Calculated properties

orthorhombic VTe2 (vanadium ditelluride) (space group Pnnm, orthorhombic), on the lattice of MnTe2 by PBEsol -> magnetic moment 0.0 μ_B/atom
orthorhombic BaSr2FeO5 (space group Immm, orthorhombic), spins alternating (001) planes by WC (remark: doubtful) -> magnetic moment 0.0 μ_B/atom
tetragonal MgRuCo2C (space group P4/mmm, tetragonal), -1.5% biaxial strain in the (001) plane by r2SCAN -> magnetic moment 0.4 μ_B/atom
cubic Ni3Pb (space group Pm-3m, cubic), on the lattice of Pd3Pb by HSEsol -> magnetic moment 0.5 μ_B/atom
Fe4Co4N (space group I4/mmm), +2.4% shear strain between [110] and [001] by LDA -> magnetic moment 1.7 μ_B/atom
triclinic C10H2CuF12O4 (space group P-1, triclinic), at 4 GPa by LDA -> magnetic moment 0.0 μ_B/atom
monoclinic BaCoSeSO8 (space group Cm, monoclinic), spins parallel by BEEF-vdW -> magnetic moment 0.3 μ_B/atom
cubic TaRuNi4 (space group F-43m, cubic) by r2SCAN -> magnetic moment 0.3 μ_B/atom
tetragonal Nb2VPt (space group P4_2/mmc, tetragonal), spins ferromagnetic by OFR2 -> magnetic moment 0.2 μ_B/atom
tetragonal FePb2TaO6 (space group I4/m, tetragonal) by PBEsol+SOC (remark: not the ground state) -> magnetic moment 0.5 μ_B/atom
orthorhombic Sm2Cu2In (space group Cmmm, orthorhombic), on the lattice of Sm2Ni2In by SOGGA11 -> magnetic moment 2.3 μ_B/atom
monoclinic Cr2TiTe2Se2 (space group Cm, monoclinic), -0.5% uniaxial strain along [100] by r2SCAN -> magnetic moment 1.1 μ_B/atom
monoclinic Hf2TiTaO8 (space group C2/m, monoclinic) by MGGAC -> magnetic moment 0.1 μ_B/atom
tetragonal Mg5PrY2 (space group I4/mmm, tetragonal), at 4.5 GPa by PBEsol -> magnetic moment 0.3 μ_B/atom
monoclinic NiVO4 (space group C2/m, monoclinic), +1.5% uniaxial strain along [010] by PBEsol -> magnetic moment 0.1 μ_B/atom
tetragonal UPdSb2 (space group P4/nmm, tetragonal), +1% biaxial strain in the (001) plane by PBEsol -> magnetic moment 0.0 μ_B/atom
orthorhombic Fe3Ir2PdNi6 (space group Pmm2, orthorhombic) by r2SCAN -> magnetic moment 1.2 μ_B/atom
Fe2Co9Pd (space group P3m1), +2% uniaxial strain along [0001] by MS-PBEl -> magnetic moment 1.7 μ_B/atom
cubic FeCo2Zn (space group Fm-3m, cubic) by HSE06 -> magnetic moment 1.7 μ_B/atom
BaCaMn4As4 (space group Pm), +2% biaxial strain in the (001) plane, other dimensions held by r2SCAN -> magnetic moment 0.0 μ_B/atom
infinite-layer LaNiO2 by HSE06 -> magnetic moment 0.2 μ_B/atom
tetragonal Cr8Co (space group I4/mmm, tetragonal), +4.5% biaxial strain in the (001) plane by PBEsol -> magnetic moment 0.3 μ_B/atom
triclinic ReTe2Cl12 (space group P-1, triclinic), -1.2% uniaxial strain along [001] by LDA -> magnetic moment 0.2 μ_B/atom
monoclinic CrAsS4 (space group C2/m, monoclinic), started as C2/m (form 1) by r2SCAN -> magnetic moment 0.5 μ_B/atom
tetragonal Ti2Nb2AgCu5 (space group P4mm, tetragonal) by PBEsol -> magnetic moment 0.0 μ_B/atom
Fe14CoNi (space group I4/mmm) by r2SCAN -> magnetic moment 2.4 μ_B/atom
orthorhombic Co2Ir3Al4 (space group Pmmm, orthorhombic), spins up-up-down by PBEsol -> magnetic moment 0.1 μ_B/atom
orthorhombic NiFe6Ge6 (space group Immm, orthorhombic) by r2SCAN -> magnetic moment 1.0 μ_B/atom
CuMnO2 (space group R-3m) by r2SCAN -> magnetic moment 1.0 μ_B/atom
tetragonal Y2PdMn3Al4 (space group P-4m2, tetragonal) by HSE12 -> magnetic moment 1.3 μ_B/atom
rhombohedral VMoS2Se2 (space group R3m, rhombohedral) by r2SCAN+D3(BJ) -> magnetic moment 0.2 μ_B/atom
rhombohedral TlFeCl6 (space group R-3, rhombohedral), spins parallel by BLYP -> magnetic moment 0.6 μ_B/atom